Compound  Case  Method  Remark  Difference in gas-referenced transition-state energy between the covered and clean surfaces (covered − clean) [eV]
reaction Rh(acac)(cod)* → Rh(acac)* + cod* on Rh(211) precovered with 11.2 B per nm²  1.78 nm² cell, acac: acetylacetonate, cod: 1,5-cyclooctadiene  optB88-vdW//rev-vdW-DF2  the same calculation in rev-vdW-DF2 missed its lab check on clean surfaces' barriers; the barrier may be far too high, as the path may not begin at the reactant's lowest pose; the clean surface was searched harder than the layer; DFT didn't follow the whole path; it binds differently on the clean surface  0.72
reaction Mo((CH3)3CN)2(N(CH3)2)2* → Mo((CH3)3CN)2(CH3NCH2)(N(CH3)2)* + H* on Mo(321) precovered with 7.8 O per nm²  1.67 nm² cell  rev-vdW-DF2  this method missed its lab check on clean surfaces' barriers; the layer rearranges into a higher form than its reference, and a lower one may exist; the clean surface's value is doubtful  2.36
the reaction chd* → cyclo[CH2CHCHCHCHCH]* + H* on Ru(0001) precovered with 1.3 PhEt per nm²  1.59 nm² cell, PhEt: ethylbenzene, chd: 1,3-cyclohexadiene  rev-vdW-DF2  this method missed its lab check on clean surfaces' barriers; the clean surface's cell may differ in width; the top lies below the separated reactants or products  0.42
CH3CH(CH3)OH* → CH3C(CH3)OH* + H* on Ir(111) with 2.5 nm⁻² of preadsorbed N,N'-dimethylacetamidinate  1.61 nm² cell, Me-amd: N,N'-dimethylacetamidinate  rev-vdW-DF2  this method missed its lab check on clean surfaces' barriers; it binds differently on the clean surface; the clean surface's cell may differ in width  0.29